Simulation summary

| Crystal | Space group | System | Method | Remark | Result | observed |
|---|---|---|---|---|---|---|
| In2SbBi | P-4m2, #115 | - | SevenNet-l3i5 (machine-learned potential) | - | volume 38.4 Å³/atom | - |
| Ag5As | R32, #155 | +0.8% equibiaxial strain in (0001) | PBEsol | - | volume 17.1 Å³/atom | - |
| AlAs | - | +2.4% [001] uniaxial strain, lateral dimensions fixed | PBE+D3(BJ) | - | electron effective mass 0.45 m_e | unstrained AlAs (F-43m): electron mass 0.71 m_e (low temperature) |
| Al3PAsSb | P3m1, #156 | -4.5% equibiaxial strain in (0001) | r²SCAN | - | strain normal to the (0001) plane 2.410 % | - |
| CaCd2 | P6/mmm, #191 | - | PBE | - | density of states within about 0.4 eV of the Fermi level 0.591 states/eV per atom | - |
| Ba2MoCrO6 | I4/mmm, #139 | - | PBE+U | - | lattice constant a 5.783 Å; lattice constant c 7.984 Å | - |
| CuZn2GaS4 | I-42m, #121 | under uniaxial strain of -1% in the [001] direction | PBEsol | doubtful | static dielectric constant 9.8 | - |
| ordered Hg0.5Zn0.5S0.5Se0.5 | R3m, #160 | +1% equibiaxial strain in (0001) | PBE | - | lowest optical phonon at the zone centre (negative if imaginary) 34.86 cm⁻¹ | - |